Computed values

r2SCAN+rVV10//rev-vdW-DF2 run on Hf(CH3NCH2)(N(CH3)2)2Cp adsorbed on Hf/N-terminated HfN(100) (remark: the same calculation in rev-vdW-DF2 missed its lab check; some starts fell apart, so it may be short-lived) finished: formation energy taking Hf(s), CH4(g), NH3(g) and H2(g) as the reference states = 6.83 eV